BaMo2O2(P2O7)2 in P21/c by r2SCAN+U => elastic constant (C11) 126 GPa, elastic constant (C12) 67.2 GPa, elastic constant (C13) 45.0 GPa, elastic constant (C22) 138 GPa, elastic constant (C23) 50.7 GPa, elastic constant (C33) 109 GPa
GeIrSe in P21 by r²SCAN => elastic constant (C44) 84.9 GPa, elastic constant (C55) 81.6 GPa, elastic constant (C66) 99.8 GPa, elastic constant (C15) 15.5 GPa, elastic constant (C25) -18.4 GPa, elastic constant (C35) -18.6 GPa
tetragonal BaPd4Au8 in I4/mmm, #139 by r²SCAN => elastic constant (C11) 202 GPa, elastic constant (C12) 68.2 GPa, elastic constant (C13) 103 GPa, elastic constant (C33) 151 GPa, elastic constant (C44) 29.4 GPa, elastic constant (C66) 12.7 GPa
monoclinic SrMnZrN3 in P2_1/m, #11 by r²SCAN => elastic constant (C11) 173 GPa, elastic constant (C12) 46.3 GPa, elastic constant (C13) 62.3 GPa, elastic constant (C22) 260 GPa, elastic constant (C23) 13.2 GPa, elastic constant (C33) 120 GPa
MgPt7Bi2P2 in I4/mmm by r²SCAN => elastic constant (C11) 211 GPa, elastic constant (C12) 129 GPa, elastic constant (C13) 101 GPa, elastic constant (C33) 226 GPa, elastic constant (C44) 38.3 GPa, elastic constant (C66) 95.1 GPa
CaAsP in Pm by r²SCAN => elastic constant (C44) 43.8 GPa, elastic constant (C55) 27.3 GPa, elastic constant (C66) 43.6 GPa, elastic constant (C15) -7.9 GPa, elastic constant (C25) 4.1 GPa, elastic constant (C35) -4.4 GPa
tetragonal Sc3Pd2Pt in P4/mmm, #123 by r²SCAN => elastic constant (C11) 179 GPa, elastic constant (C12) 107 GPa, elastic constant (C13) 107 GPa, elastic constant (C33) 176 GPa, elastic constant (C44) 47.5 GPa, elastic constant (C66) 48.2 GPa
α-tin monosulfide in Pnma, #62 by r2SCAN+rVV10 => elastic constant (C11) 52.9 GPa, elastic constant (C12) 15.8 GPa, elastic constant (C13) 18.9 GPa, elastic constant (C22) 85.1 GPa, elastic constant (C23) 34.7 GPa, elastic constant (C33) 36.9 GPa
monoclinic RhRuS4 in P2_1/c, #14 by r²SCAN => elastic constant (C46) 6.8 GPa
MgSc2HfN4 in P2/m by r²SCAN => elastic constant (C44) 159 GPa, elastic constant (C55) 156 GPa, elastic constant (C66) 161 GPa, elastic constant (C15) 8.9 GPa, elastic constant (C25) -20.6 GPa, elastic constant (C35) -13.3 GPa
monoclinic TaWTeSe3 in Pm, #6 by r2SCAN+rVV10 => elastic constant (C44) 13.2 GPa, elastic constant (C55) 13.9 GPa, elastic constant (C66) 64.6 GPa, elastic constant (C15) -3.5 GPa, elastic constant (C25) 3.1 GPa, elastic constant (C35) -0.1 GPa
monoclinic BaCaGaGeN in P2_1/m, #11 by r²SCAN => elastic constant (C46) -0.7 GPa